Calculations on a neutral Sn atom on C's site in clean diamond(001)-2×1 slab (surface supercell of 1.01 nm²) with r²SCAN+rVV10 (remark: includes a rearrangement of the surface) yield a Bader charge of the Sn atom (in the third atomic layer (between the dimer rows)) of 1.75 e, a Bader charge of the Sn atom (in the fourth atomic layer (between the dimer rows)) of 1.76 e and a Bader charge of the Sn atom (in the fourth atomic layer (under a dimer row)) of 1.77 e. With r²SCAN+rVV10, we obtain for a top Sn atom (originally bonded to 6 F) carrying 2 THF on (001) SnF$_{4}$ (cell area 1.65 nm²) (remark: a state may be metastable) a QTAIM charge of the Sn atom of 2.81 e, a net Bader charge of all ligands of 0.31 e, an outward displacement of the Sn atom of 0.55 angstrom, a shortest surface bond of the Sn atom of 2.07 angstrom and a residual coordination number of the Sn atom to the surface of 5.